Calculated properties

crystal & space group & functional & modulus of rigidity [GPa] & modulus of elasticity [GPa] \\
\hline
Ni$_{7}$Si$_{16}$As & Fm$\bar{3}$m, cubic & r2SCAN & 28 & 79 \\
TbSnGe & Cmcm, orthorhombic & r2SCAN & 46 & 114 \\